Simulation summary

r2SCAN+rVV10 gives Pr₂TeS₂ in P3̄m1, #164 a mean Bader effective charge Q_B of Pr of 1.92 e, a mean Bader effective charge Q_B of Te of -1.27 e and a mean Bader effective charge Q_B of S of -1.29 e.